Simulation summary

HSE06@PBE predicts that a sheet of Mo2SSe3 [Pmn21] (2 layers) (remark: doubtful) has an EA of 4.0 eV.
GGA-PBE gives trigonal Si3Sn(11-20) [P3m1, #156] (6.1 Å layer with hydrogen surface passivation) an EA of 3.1 eV.